Calculated properties

Task: estimate the r2SCAN+D3(BJ)-ATM result for Au₂Al₂SSe₃ (space group No. 5).
Answer: mean electron mass 0.34 electron masses

Task: estimate the AK13 result for LiBC₄P₄ (space group No. 215) (remark: doubtful).
Answer: mean electron mass 2.08 electron masses

Q: What does DFT (LDA) give for BaMgTe₂ (space group No. 166)?
A: The mean electron mass is 0.33 electron masses.

Q: What does DFT-PBEsol give for Sc₄InGaN₆ (space group No. 12)?
A: The mean electron mass is 0.41 electron masses.

Q: What does DFT-r2SCAN give for Cd₃Zn₂Se₃Te₂ (space group No. 8)?
A: The mean electron mass is 0.10 electron masses.

Task: estimate the DFT-PBEsol result for MgBePN3 (space group Cm).
Answer: mean electron mass 0.52 electron masses

Q: What does DFT-r2SCAN give for HgPb2I2Cl2 (space group Cm)?
A: The mean electron mass is 0.32 electron masses.

Q: What does r2SCAN+D3(BJ) give for Ca₃Al₂GaSi₂NbO₁₄ (space group No. 5) (remark: doubtful)?
A: The mean electron mass is 2.43 electron masses.